Computed values

We ran r2SCAN-L on a 2D sheet of Bi₂Sb₄SeTe₈ (Cm) (2-layer slab) (remark: doubtful) and found that its E_vac − E_CBM is 4.18 eV.
We ran HISS on the (001) face of Pb₂O₃ (Pnma) (8.8 Å thin film) and found that its E_vac − E_CBM is 3.78 eV.
When the (100) face of Ruddlesden-Popper Ba₂ZrO₄ (8.3 Å thin film) is calculated with PBEsol, the E_vac − E_CBM is 1.00 eV.
When a film, in (100) orientation, of Fr₂SnI₄ (ca. 12 Å thick, in the ordered crystal's own setting) is calculated with PBEsol, the E_vac − E_CBM is 3.33 eV.
We ran PBEsol on the (100) face of YSc₂N₃ (Cmcm) (11.4 Å thin film) and found that its E_vac − E_CBM is 2.63 eV.
When the (100) face of tetragonal YSF (20.5 Å thin film) is calculated with r2SCAN, the E_vac − E_CBM is 3.85 eV.
We ran HSE06 on the (11-20) face of FrK₂H₃ (P-3m1) (4.1 Å thin film) and found that its E_vac − E_CBM is 0.78 eV.
When a sheet of GaAlSeS (P3m1) (2 layers) is calculated with r2SCAN (remark: doubtful), the E_vac − E_CBM is 3.33 eV.
When a film, in (010) orientation, of GaAl₂N₃ (around 14 Å thick, {110} surface in the parent cubic setting, substitutional Sc on the outermost Al sites) is calculated with PBEsol, the E_vac − E_CBM is 2.12 eV.
When the (11-20) face of ScNbN₂ (P6₃/mmc) (7.6 Å thin film) is calculated with HSE06 (remark: doubtful: the k-points may have missed a band edge, or a crossing of bands), the E_vac − E_CBM is 3.16 eV.
We ran MS0 on a neutral S-on-Se antisite in a sheet of SnSSe (24-atom simulation cell) and found that its E_vac − E_CBM is 5.10 eV.
We ran PBEsol on the (110) face of CuAsO₄ (I4₁md) (4.5 Å thin film) and found that its E_vac − E_CBM is 7.27 eV.